Calculated properties

[HISS] (110) MgHN surface [Ama2, No. 40], 3.5 Å slab: calculated VBM–CBM gap = 3.70 eV
[HSE] Pd8In, (110) thin film, ≈12-Å-thick layer, film plane {100} in the underlying cubic frame, outermost Pd exchanged for Cu: DOS within ~0.2 eV of EF = 0.351 states/eV per atom
[PET-OMat-S (machine-learned potential)] BaAu2ZnIn [I-4m2] (remark: without LO-TO splitting): highest optical phonon frequency at Γ = 126 cm^-1
[r2SCAN+SOC] (10-10) Pd2AgZn6 surface [P-62m, No. 189], 12.8 Å slab (remark: doubtful: it includes the strain energy of another functional's geometry): specific surface energy = 1.22 J/m2
[HISS] La5ZnPb3 [P6_3/mcm, No. 193]: calculated VBM–CBM gap = 0.00 eV
[r²SCAN] ordered Hf0.6Zr0.4N [Cm, No. 8], neutral vacancy on the N sublattice (site 3 of 5), 30-atom supercell: DOS within ~0.4 eV of EF = 0.332 states/eV per atom
[HSE] (11-20) YAlCO surface [R-3m, No. 166], 6.9 Å slab: calculated VBM–CBM gap = 2.13 eV
[r²SCAN] MgAg14Al [Amm2] (remark: doubtful): DOS within ~0.4 eV of EF = 0.294 states/eV per atom
[N12] La8AgCu2 [C2/m] (remark: doubtful: it includes the strain energy of another functional's geometry): formation enthalpy = -0.06 eV per atom
[SG4] (010) MoRhP surface [Pnma, No. 62], 7.8 Å slab: DOS within ~0.2 eV of EF = 1.000 states/eV per atom
[HSE] Au4GeBi2 [P2_1/m, No. 11]: calculated VBM–CBM gap = 0.00 eV
[r²SCAN] ordered Ti2Ge0.5Si0.5 [P4/mcc, No. 124], neutral vacancy on the Ge sublattice, 24-atom simulation cell, with respect to the elemental phases: energy of formation = 2.84 eV